DFT results

rhombohedral rubidium strontium bismuth oxide RbSr3BiO6 (R-3c) by r²SCAN → formation enthalpy -2.21 eV atom⁻¹
vacancy-ordered double perovskite Cs2PdBr6 (Fm-3m) by r2SCAN+rVV10 → formation enthalpy -1.19 eV atom⁻¹
Li3VO3 (R3m) by r²SCAN → formation enthalpy -2.20 eV atom⁻¹
orthorhombic TeO2 (Fdd2) by r²SCAN → formation enthalpy -1.04 eV atom⁻¹; vs expt.: TeO2 (P41212): formation enthalpy -77.1 kcal/mol (298 K)
cubic rhodium gallium germanide RhGaGe (F-43m) by PBEsol → formation enthalpy -0.39 eV atom⁻¹
orthorhombic AlCd2SbSe2 (Pmn2_1) by HSE06 → formation enthalpy -0.62 eV atom⁻¹
rhombohedral sodium tantalum vanadium oxide Na2TaVO6 (R3) by r²SCAN → formation enthalpy -2.63 eV atom⁻¹
orthorhombic CdOHF (P2_12_12_1) by r²SCAN → formation enthalpy -1.70 eV atom⁻¹
tetragonal barium lead tungsten oxide BaPbW2O8 (I-4m2) by r²SCAN → formation enthalpy -2.42 eV atom⁻¹
rhombohedral tantalum molybdenum telluride TaMoTe4 (R3m) by r2SCAN+rVV10 → formation enthalpy -0.34 eV atom⁻¹
monoclinic barium zirconium oxide Ba5Zr2O9 (P2/c) by r²SCAN → formation enthalpy -3.28 eV atom⁻¹
tetragonal K5C2N7 (I4/mmm) by r2SCAN+rVV10 → formation enthalpy -0.52 eV atom⁻¹